HfAgZn [P-6m2, No. 187] / r2SCAN / L* (CIELAB colour) 83 / CIELAB red-green coordinate a* 0.00 / CIE b* 5 / chroma (C*_ab) 6
K4AtBr3 [Cmmm, No. 65] / r2SCAN with spin–orbit coupling / hole-band spin splitting 0.00 meV / valence-band linear Rashba/Dresselhaus spin-splitting coefficient 0.00 eV Å / spin splitting Δ_CB 0.00 meV / coefficient α of the linear-in-k spin splitting in the conduction band 0.00 eV Å